GaCo3FeTi2Ge in #160; DFT-r2SCAN; theoretical density: 7.97 g/cm^3; formation energy ΔEcp relative to the most competing phases: 41 meV per atom; cohesive energy: 4.81 eV per atom; DOS at the Fermi level: 0.28 per eV per atom
LiNbO3-type FeScO3 in R3c; DFT-PBEsol; volume per atom: 10.6 A^3/atom